Calculated properties

| Compound | Symmetry | Case | Theory | Result |
|---|---|---|---|---|
| CaMnN2 | P63/mmc | +1.5% equibiaxial strain in (11-20) | DFT-PBE | volume 11.2 Å³ per atom |
| SiGeC2 | P-6m2 | - | DFT (LDA) | lowest optical phonon at the zone centre (negative if imaginary) 49.05 cm⁻¹ |